{"formula": "magnesium oxide (MgO)", "case": "vacancy–scandium defect pair (V_{Mg}–Sc_{Mg}), q = +2, S = 3/2, approximately C_2v symmetry", "xc": "PBEsol on HSE06 geometries", "total spin population on the Mg atoms [electrons]": -0.04, "total spin population on the O atoms [electrons]": 3.04, "total spin population on the Sc atoms [electrons]": 0.00}